## a free-standing (001) film of 6 cation layers cut from monoclinic (P21/c) Hf0.5Zr0.5O2, Hf and Zr in alternate planes, 2×1 cell, bare, doped with 1 Be for Hf and 1 O vacancy per 53 Å² cell, dopants in the middle layers
PBEsol on r2SCAN+rVV10 geometries results
remark: not checked against measurements
solution energy per Be, taking up wurtzite BeO and giving off monoclinic HfO2: 2.289 eV per Be

## free-standing (-111) slab of monoclinic (P21/c) ZrO2 with 6 cation layers, Zr-site Be doping in the outermost metal layer, 1 Be and 1 vacant O site per 44 Å² of film, uncapped
PBEsol on r2SCAN+rVV10 geometries results
remark: not checked against measurements
solution energy per Be, taking up wurtzite BeO and giving off monoclinic ZrO2: 1.062 eV per Be
doping-induced shift of the dopant-side vacuum level relative to the far-side vacuum level: 0.23 eV